Calculated properties

metal-insulator-metal stack of monoclinic (010) HfO2 with (001) TiN electrodes, Hf atom (bonded to 5 O at 1.95 to 2.41 Å and 1 N at 2.19 Å; 3.2 Å from the defect's centre; 2.3 Å into the monoclinic HfO2(010) from the electrode's outer plane) at an O vacancy (4.2 Å into the monoclinic HfO2(010) from the electrode's outer plane) in a stack
functional: PBEsol ΔSCF on r²SCAN geometries
remark: atoms' shifts narrowly missed their lab check; one small model of the interface; the stack has a lower, rebuilt form; atoms move off their sites; a final state screened by an electron from the metal, up to 1 eV under the poorly screened one; the oxide's binding energies are probably too high
Hf 4f binding-energy shift from gaseous HfF4 (Fermi-level reference for the solid, vacuum-level reference for the gas): -8.75 eV

metal-insulator-metal structure with Pt(111) electrodes and an amorphous HfO2 dielectric, Hf atom (bonded to 6 O at 2.04 to 2.16 Å; 2.9 Å into the amorphous HfO2 from the electrode's outer plane) in a stack
functional: LAK ΔSCF on r²SCAN geometries
remark: atoms' shifts narrowly missed their lab check; one small model of the interface; the stack has a lower, rebuilt form; the oxide's binding energies are probably too high
Hf 4f binding-energy shift from gaseous HfF4 (Fermi-level reference for the solid, vacuum-level reference for the gas): -9.74 eV

metal-insulator-metal structure with W(110) electrodes and an amorphous HfO2 dielectric, Hf atom (bonded to 5 O at 2.05 to 2.20 Å and 1 W at 2.83 Å; 2.6 Å into the amorphous HfO2 from the electrode's outer plane) in a stack
functional: LAK ΔSCF on r²SCAN geometries
remark: atoms' shifts narrowly missed their lab check; one small model of the interface; the stack has a lower, rebuilt form; the oxide's binding energies are probably too high
Hf 4f binding-energy shift from gaseous HfF4 (Fermi-level reference for the solid, vacuum-level reference for the gas): -9.39 eV